Compound, Space group, Functional, Remark, Net magnetic moment [μB/atom]
Y2RhAg, P4/mmm, r2SCAN, -, 0.00
Zr2TiS4, C2/m, PBEsol, the magnetic order is undecided, 0.08
Ta2NiH2, I4cm, r2SCAN, -, 0.09
MgPt, Pm-3m, r2SCAN, -, 0.00
Cs2NaTlF6, Fm-3m, r2SCAN, -, 0.00
Tl2Hg(SeO3)2, R-3m, r2SCAN, -, 0.00
Pt3PbBi2, R-3m, r²SCAN+rVV10, -, 0.00
ZrOsP, Pnma, r2SCAN, -, 0.00
RbAg3Se2, C2/m, r²SCAN+rVV10, -, 0.00
Sr3OI3Cl, P21/m, r²SCAN+rVV10, -, 0.00
Sr6HgRe12O48, P422, r2SCAN, -, 0.00
Zr2GaAl5, Immm, r2SCAN, -, 0.00
tetragonal TlSe, -, r²SCAN+rVV10, -, 0.00
VO2F, P21, r2SCAN, -, 0.00
LuPaO4, I41/amd, PBEsol, -, 0.00
tetragonal SiS2, I-42d, r2SCAN, -, 0.00